DFT results

Task: estimate the HSE06 hybrid DFT result for Li$_{2}$Hg$_{2}$O$_{2}$(O$_{2}$) (space group P$\bar{1}$).
Answer: calculated E$_{g}$ 2.05 eV

Q: What does r2SCAN meta-GGA give for YMg$_{3}$N$_{3}$ (space group R$\bar{3}$m)?
A: The calculated E$_{g}$ is 1.17 eV.

Q: What does r2SCAN meta-GGA give for V$_{6}$InSb (space group Pm$\bar{3}$)?
A: The calculated E$_{g}$ is 0.00 eV.

Task: estimate the r²SCAN+rVV10 result for TiCu$_{3}$P$_{2}$ (space group P4/mmm).
Answer: calculated E$_{g}$ 0.00 eV

Q: What does r²SCAN+rVV10 give for Mg$_{2}$HgO$_{3}$ (space group C2/m)?
A: The calculated E$_{g}$ is 2.12 eV.

Q: What does HSE06 hybrid DFT give for NiZnP$_{2}$ (space group Cmcm)?
A: The calculated E$_{g}$ is 0.00 eV.

Q: What does r²SCAN+rVV10 give for GaS$_{2}$ (space group Ima2)?
A: The calculated E$_{g}$ is 2.00 eV.

Measurements on ZnIn2Te4 (phase not stated) find a band gap of 1.35 eV (300 K, indirect, unpolarized reflection).
Q: What does r²SCAN+rVV10 give for zinc indium telluride (space group I$\bar{4}$2m)?
A: The calculated E$_{g}$ is 1.10 eV.

Task: estimate the r2SCAN meta-GGA result for Ca$_{2}$Ru$_{3}$Ir$_{2}$B$_{4}$ (space group Fmmm).
Answer: calculated E$_{g}$ 0.00 eV

Task: estimate the r2SCAN meta-GGA result for Zr$_{2}$GeO$_{2}$ (space group P2$_{1}$/m) (treated as non-magnetic).
Answer: calculated E$_{g}$ 0.00 eV

Q: What does HSE06 hybrid DFT give for LiMnP (space group Pbam)?
A: The calculated E$_{g}$ is 1.18 eV.

Task: estimate the r2SCAN meta-GGA result for Sc$_{4}$InN$_{5}$ (space group R$\bar{3}$m).
Answer: calculated E$_{g}$ 0.85 eV

Task: estimate the r²SCAN+U result for Fe2UO6 (space group P-31m).
Answer: calculated E$_{g}$ 1.67 eV

Q: What does r2SCAN meta-GGA give for ScNi$_{5}$ (space group P6/mmm)?
A: The calculated E$_{g}$ is 0.00 eV.

Q: What does r2SCAN meta-GGA give for Cs$_{2}$BaI$_{4}$ (space group R$\bar{3}$)?
A: The calculated E$_{g}$ is 4.15 eV.

Q: What does r²SCAN+rVV10 give for sulphur monoxide (space group C222$_{1}$)?
A: The calculated E$_{g}$ is 2.85 eV.

Task: estimate the r2SCAN meta-GGA result for Si$_{3}$O$_{4}$ (space group P$\bar{1}$).
Answer: calculated E$_{g}$ 1.96 eV

Task: estimate the r2SCAN meta-GGA result for Co$_{3}$Pt (space group Pmm2).
Answer: calculated E$_{g}$ 0.00 eV

Task: estimate the DD-RSH-CAM with spin-orbit coupling result for NbO(PO4) (space group P-4m2).
Answer: calculated E$_{g}$ 5.91 eV

Q: What does r2SCAN meta-GGA give for ZrPd$_{2}$Pt (space group Cmcm)?
A: The calculated E$_{g}$ is 0.00 eV.

Q: What does G0W0 with spin-orbit coupling give for Ga$_{2}$TeSe$_{2}$ (space group Cc)?
A: The calculated E$_{g}$ is 1.53 eV.

Task: estimate the HSE06 hybrid DFT result for Fe$_{3}$ScIr$_{2}$O$_{9}$ (space group P6$_{3}$/mcm).
Answer: calculated E$_{g}$ 1.76 eV

Q: What does HSE06 hybrid DFT give for Cd$_{2}$AlAsS$_{2}$ (space group R3m)?
A: The calculated E$_{g}$ is 1.53 eV.

Task: estimate the r2SCAN meta-GGA result for Sr$_{2}$ZnSiS$_{5}$ (space group P2$_{1}$).
Answer: calculated E$_{g}$ 2.48 eV